{"compound": "Ga3Al4N7", "space_group": "R-3m, #166", "method": "DFT-r2SCAN", "cell length a [Å]": 2.911, "c-axis length [Å]": 49.95}
{"compound": "MgHf3Ti2Ni6", "space_group": "Immm", "method": "MACE-MPA-0 (machine-learned potential)", "vt (polycrystal) [km/s]": 2.028, "θD^el [K]": 274.7}
{"compound": "Ca3MgS2O2", "space_group": "Cmmm", "method": "vdW-DF-cx", "formation enthalpy [eV atom⁻¹]": -2.37}
{"compound": "Hf2ZrNbN3", "space_group": "R3m", "system": "(11-20) surface, 7.9 Å film", "method": "DFT-r2SCAN", "density of states within about 0.2 eV of the Fermi energy [states/eV per atom]": 0.509}
{"compound": "ordered Ga0.25Al0.75Sb", "space_group": "Pm, #6", "system": "substitutional indium impurity at the gallium site, sublattice concentration 1/4", "method": "DFT-HSE06", "remark": "doubtful: it includes the strain energy of another functional's geometry", "substitution energy E_sub [eV]": 0.07}
{"compound": "Gd3Ag3Si2Ge", "space_group": "P-62m, #189", "method": "SevenNet-0 (machine-learned potential)", "Hill shear modulus [GPa]": 30.89, "polycrystalline Young's modulus (Hill) [GPa]": 82.27, "elastic stiffness c11 [GPa]": 113.5, "elastic stiffness c12 [GPa]": 56.58, "elastic stiffness c13 [GPa]": 67.22, "elastic stiffness c33 [GPa]": 127.7}
{"compound": "BaPt2Cd4", "space_group": "P42/mnm", "system": "Zn substituting for Cd, 1 in 16", "method": "MACE-MPA-0 (machine-learned potential)", "substitution energy E_sub [eV]": -0.03}
{"compound": "RhMnNi2Se8", "space_group": "C2/m, #12", "method": "SOGGA11", "remark": "not the ground state", "density of states within about 0.4 eV of the Fermi energy [states/eV per atom]": 0.487, "near-EF spin polarization [%]": -9.55, "largest on-site spin moment [μB]": 2.789}
{"compound": "CoPt2Ni", "space_group": "I4/mmm, #139", "system": "(100) surface, 3.8 Å thick layer", "method": "DFT-PBEsol", "density of states within about 0.2 eV of the Fermi energy [states/eV per atom]": 1.556, "near-EF spin polarization [%]": -67.10, "largest on-site spin moment [μB]": 2.076}
{"compound": "TaMo2ReSe8", "space_group": "Pmm2", "system": "neutral Mo vacancy (site 1 of 2), 24-atom cell", "method": "DFT-PBEsol", "density of states within about 0.4 eV of the Fermi energy [states/eV per atom]": 0.450, "largest on-site spin moment [μB]": 0.000}
{"compound": "SiBiTe3", "system": "substitutional tin impurity at the bismuth site in a sheet, sublattice concentration 1/6", "method": "DFT-r2SCAN", "electron work function [eV]": 4.99}
{"compound": "cubic BaNbO3", "system": "substitutional germanium impurity at the niobium site, 7.14% Ge-doped", "method": "DFT-HSE06", "density of states within about 0.4 eV of the Fermi energy [states/eV per atom]": 0.202}
{"compound": "SrIr4In6", "space_group": "I-42m, #121", "method": "PET-OMat-S (machine-learned potential)", "frequency of the lowest Γ-point optical mode (negative values denote imaginary frequencies) [cm^-1]": 35.68}
{"compound": "Ni3CuAl6", "space_group": "P3m1", "system": "Au substituting for Cu, 1 in 4", "method": "DFT-HSE06", "density of states within about 0.4 eV of the Fermi energy [states/eV per atom]": 0.179}
{"compound": "Ga4Se3Te3", "space_group": "Cm", "system": "(010) surface, 6.1 Å film", "method": "r2SCAN+rVV10", "calculated bandgap [eV]": 1.72}
{"compound": "ZrAg4", "system": "(110)-cut slab, ~14 Å thick ({210} of the parent cubic lattice), outermost Ag replaced by Cu", "method": "DFT-PBEsol", "mean nearest-neighbor separation [Å]": 2.780, "vertical distance between the top and bottom atoms [Å]": 12.28, "nearest-neighbour separation between a substitutional atom and the host film [Å]": 2.657}
{"compound": "YScAsTe", "space_group": "R3m, #160", "system": "(11-20) surface, 4.0 Å thick layer", "method": "SevenNet-0 (machine-learned potential)", "surface energy γ [J/m^2]": 0.69}
{"compound": "H2MnOCl2", "space_group": "Pnma", "system": "(100) surface, 13.3 Å film", "method": "DFT-HSE06", "remark": "doubtful: the result may have an error that comes from the set-up or the analysis", "largest on-site spin moment [μB]": 4.440}
{"compound": "ScHfSn", "space_group": "P4/nmm, #129", "system": "(100) surface, 10.5 Å thick layer", "method": "DFT-PBEsol", "surface energy γ [J/m^2]": 1.70}
{"compound": "CaInO2Cl", "space_group": "C2/m, #12", "system": "(100) surface, 16.2 Å thick layer", "method": "DFT (LDA)", "EA [eV]": 4.90}
{"compound": "ordered Ga0.25Al0.75P0.5Sb0.5", "space_group": "Cm, #8", "method": "DFT-PBEsol", "formation enthalpy [eV atom⁻¹]": -0.28}
{"compound": "MgY2Rh4P3", "space_group": "C222", "system": "Lu substituting for Y, 1 in 6", "method": "DFT-PBEsol", "remark": "doubtful: it relaxed to a cell whose proportions differ from the given one's by over 8%", "density of states within about 0.4 eV of the Fermi energy [states/eV per atom]": 0.443}
{"compound": "Mg2Y3Sc", "space_group": "P4/mmm, #123", "system": "(101) surface, 13.9 Å thick layer", "method": "r2SCAN+SOC", "remark": "doubtful: it includes the strain energy of another functional's geometry", "surface energy γ [J/m^2]": 1.06}
{"compound": "Ru2CuAl3", "system": "(010)-cut slab, ~12 Å thick ({110} of the parent cubic lattice), outermost Ru replaced by W", "method": "HISS", "electron work function [eV]": 4.76}